Calculated properties

AuPTe in P212121 | r²SCAN+D4 | ρ 7.87 g/cm3 | formation energy with respect to competing phases 134 meV/atom
KInSn2 in P212121 | r2SCAN | ρ 5.07 g/cm3 | formation energy with respect to competing phases -2 meV/atom | cohesive energy 2.70 eV per atom